{"formula": "NiO₃Rb₄", "sg": "P1̄", "xc": "PBE+U", "cell length a [Å]": 6.913, "unit-cell edge length b [Å]": 6.924, "lattice constant c [Å]": 9.496}
{"formula": "Co₄FePt₃", "sg": "I4/mmm", "xc": "PW91", "magnetization M [μ_B/atom]": 1.35}
{"formula": "brookite titanium dioxide", "sg": "Pbca", "case": "(001) biaxial strain, ε = +2.4%", "xc": "GFN1-xTB (tight binding)", "E_strained − E_unstrained [meV atom⁻¹]": 9.228, "⟨σ_∥⟩ (tension positive) [GPa]": 6.229}
{"formula": "Pb3S2Se", "sg": "I4/mmm", "xc": "PET-OMat-S (machine-learned potential)", "average volume per atom [Å³ per atom]": 28.1}
{"formula": "ordered Ge₀.₅Si₁.₅C₃", "sg": "Cm", "case": "(001) biaxial strain, ε = +1%", "xc": "PBEsol+D3", "computed energy band gap [eV]": 0.00}
{"formula": "CMoSiTa", "sg": "R3m", "case": "(0001) biaxial strain, ε = -0.8%", "xc": "r2SCAN meta-GGA", "near-Fermi-level density of states (DOS, window half-width ≈ 0.2 eV) [states/eV per atom]": 0.759, "average v_F [10⁵ m/s]": 4.018, "E_strained − E_unstrained [meV atom⁻¹]": 1.102, "⟨σ_∥⟩ (tension positive) [GPa]": -1.642}
{"formula": "Ge₂Se₃Sn", "sg": "P3̄m1", "xc": "DFT (PBE)", "average volume per atom [Å³ per atom]": 24.2}
{"formula": "O₃TlY", "sg": "R32", "case": "constrained to the YInO₃ lattice", "xc": "HSEsol", "computed direct gap E_g,dir [eV]": 2.705}
{"formula": "HfSe₈TiZr₂", "sg": "P4̄m2", "xc": "DFT (PBE)", "ΔH_f [eV per atom]": -0.98}
{"formula": "CrO₄Ti", "sg": "Pmn2₁", "case": "shear strain of +1.5% between the [010] and [001] directions", "xc": "r2SCAN meta-GGA", "magnetization M [μ_B/atom]": 0.33}
{"formula": "CdZn5S6", "sg": "R3m", "case": "-1% uniaxial strain along [0001]", "xc": "DFT (PBEsol)", "mean lateral strain ε_lat [%]": 0.275}
{"formula": "MgO₆Zn₅", "sg": "Cm", "case": "(001) biaxial strain, ε = -1.2%", "xc": "DFT (PBE)", "average volume per atom [Å³ per atom]": 12.2}